Simulation summary

Q: What does HSE06 give for tetragonal In<sub>6</sub>LaNi<sub>4</sub>(100) surface in I-42m (t<sub>film</sub> = 10.0 Å) (remark: doubtful: it includes the strain energy of another functional's geometry)?
A: The surface energy γ is 1.38 J/m2.

Task: estimate the PBEsol result for FeCoNi3 in Cmcm.
Answer: density of electronic states g(E) within roughly 0.2 eV on either side of the Fermi level 0.938 states/eV per atom, spin polarization near the Fermi level -65.66 % and maximum spin magnetic moment on a single atom 2.713 Bohr magnetons

Task: estimate the r²SCAN+SOC result for monoclinic NiP<sub>8</sub>Pd<sub>15</sub>Y<sub>4</sub> in C2.
Answer: density of electronic states g(E) within roughly 0.4 eV on either side of the Fermi level 0.381 states/eV per atom

Task: estimate the r2SCAN result for the neutral point defect V<sub>Ni</sub> (site 2 of 3) in monoclinic MgNi<sub>2</sub>O<sub>4</sub> in C2/m (28-atom cell, μ<sub>i</sub> = μ<sub>i</sub>(pure element)) (remark: doubtful: the cell isn't fully relaxed).
Answer: E<sub>form</sub> 3.95 eV

Q: What does HISS give for monoclinic CsSe<sub>2</sub>TeTl(010) surface in C2/m (t<sub>film</sub> = 8.1 Å)?
A: The calculated electronic band gap is 0.62 eV.

Q: What does PET-MAD-S 1.6 (machine-learned potential) give for rhombohedral Ag<sub>2</sub>Li<sub>2</sub>P<sub>2</sub>Sr in R-3m?
A: The atomic volume is 18.5 Å3/atom.

Q: What does r2SCAN give for CuMoO4-III in P-1 (remark: not the ground state)?
A: The maximum spin magnetic moment on a single atom is 0.686 Bohr magnetons.

Q: What does r²SCAN+rVV10 give for trigonal BaGeO<sub>6</sub>Os(11-20) surface in P312 (t<sub>film</sub> = 10.3 Å) (remark: doubtful: it includes the strain energy of another functional's geometry)?
A: The surface energy γ is 0.64 J/m2.

Q: What does vdW-DF-C09 give for monoclinic Al<sub>4</sub>IrPt<sub>2</sub> in C2/m?
A: The calculated electronic band gap is 0.00 eV.

Q: What does rev-vdW-DF2 give for the neutral point defect V<sub>Ti</sub> (site 3 of 3) in monoclinic RbSe<sub>8</sub>Ti<sub>5</sub> in C2/m (28-atom cell, μ<sub>i</sub> = μ<sub>i</sub>(pure element)) (remark: doubtful: it includes the strain energy of another functional's geometry)?
A: The E<sub>form</sub> is 2.25 eV.

Q: What does SCAN give for tetragonal GaIr<sub>2</sub>Mg<sub>2</sub> in P4/mbm?
A: The density of electronic states g(E) within roughly 0.4 eV on either side of the Fermi level is 0.216 states/eV per atom.

Q: What does PBEsol give for trigonal BaP<sub>2</sub>Pt<sub>2</sub>Y in P-3m1?
A: The atomic volume is 20.9 Å3/atom.

Task: estimate the r²SCAN+D3(BJ) result for the (11-20) surface of corundum-type V2O3 in R-3c (9.5 Å film) (remark: doubtful: it includes the strain energy of another functional's geometry).
Answer: surface energy γ 1.81 J/m2

Q: What does HSE06 give for orthorhombic Al<sub>2</sub>Co<sub>3</sub>NiPt<sub>4</sub> in Amm2 (remark: doubtful: the cell and its end members may not have kept one structure)?
A: The excess enthalpy over a mechanical mixture of Cmmm Pt<sub>4</sub>NiAl<sub>5</sub> and Cmmm Pt<sub>4</sub>NiCo<sub>5</sub> is -79.63 meV/atom.

Q: What does HSE06 give for orthorhombic CuNi(100) surface in Pnma (t<sub>film</sub> = 7.0 Å) (remark: doubtful: it includes the strain energy of another functional's geometry)?
A: The surface energy γ is 1.29 J/m2.

Q: What does HSE06 give for a neutral H interstitial in K2NaCoN6O12 in Fm-3 (44-atom cell)?
A: The maximum change in position of a host atom is 0.335 Å.

Task: estimate the rVV10 result for the neutral point defect Vac<sub>S</sub> (next to 3 Mo) in orthorhombic Mo<sub>3</sub>S<sub>4</sub>Te<sub>4</sub>V in Imm2 (24-atom simulation cell).
Answer: average outward movement of the atoms coordinating the defect site -0.020 Å and maximum change in position of a host atom 0.121 Å

Task: estimate the vdW-DF-cx result for monoclinic C<sub>3</sub>GeSi<sub>4</sub>Sn<sub>2</sub> in Cm (remark: doubtful: it includes the strain energy of another functional's geometry).
Answer: E<sub>form</sub> 0.29 eV/atom

Task: estimate the PBEsol+DMFT result for the point defect P<sub>C</sub> (site 3 of 3) in trigonal Al<sub>2</sub>C<sub>2</sub>Ti<sub>3</sub>V in P-3m1 (25% P substitution).
Answer: largest long-lived d-shell local moment in the paramagnetic state 0.218 Bohr magnetons and maximum instantaneous local moment of a d shell 1.816 Bohr magnetons

Q: What does SOGGA give for tetragonal Al<sub>2</sub>CuSe<sub>4</sub>(101) surface in I-42m (t<sub>film</sub> = 19.1 Å)?
A: The calculated electronic band gap is 0.00 eV.

Q: What does vdW-DF2 give for the point defect As<sub>S</sub> (site 6 of 7) in monoclinic Mo<sub>3</sub>S<sub>7</sub>SeTi in Pm (1-in-28 replacement)?
A: The density of electronic states g(E) within roughly 0.4 eV on either side of the Fermi level is 0.334 states/eV per atom.

Task: estimate the MACE-MPA-0 (machine-learned potential) result for monoclinic FeNi<sub>2</sub>Rh<sub>8</sub>Ru in Cm.
Answer: atomic volume 13.5 Å3/atom

Task: estimate the MACE-MPA-0 (machine-learned potential) result for the point defect Ca<sub>Mg</sub> (next to 2 Au, 4 Mg and 6 Pt) in monoclinic AuMg<sub>6</sub>Pt<sub>5</sub> in P2/m (1-in-12 replacement).
Answer: energy of substitution 0.42 eV

Task: estimate the HSE06 result for SrReSi in P4/nmm.
Answer: density of electronic states g(E) within roughly 0.4 eV on either side of the Fermi level 0.599 states/eV per atom